First-principles data

[PET-OMat-S (machine-learned potential)] Pd5Pt4Zn4 [I4/m]: arithmetic mean of the Voigt and Reuss shear moduli = 49.83 GPa, E_VRH = 135.9 GPa, elastic stiffness constant C11 = 207.4 GPa, elastic stiffness constant C12 = 139.8 GPa, elastic stiffness constant C13 = 145.9 GPa, elastic stiffness constant C33 = 219.2 GPa